With GGA-PBEsol, we obtain for a neutral missing Ba atom (VBa) in Ba2GeTe5 [Cm, monoclinic] (32 atoms/cell) an average displacement of first-nearest-neighbor atoms away from the defect site of 0.036 Å and a max. displacement of host atoms of 0.266 Å.